When a bilayer of ZrSSe (S-Zr-Se from the bottom) on ZrSSe (Se-Zr-S from the bottom) sliding from AcB CaB to AcB AbC stacking (sites lettered from the bottom, anions in capitals) is calculated with r2SCAN+rVV10 (remark: not checked against measurements), the sliding barrier per area is 1.018 meV/Å², the peak interlayer shear stress is 237 MPa, the 2D elastic constant C11 of one layer is 77.6 N/m and the 2D elastic constant C12 of one layer is 15.5 N/m.